[r2SCAN meta-GGA] orthorhombic Mg2GeO4 in Fddd, no. 70: distance to the next valence band = 0.17 eV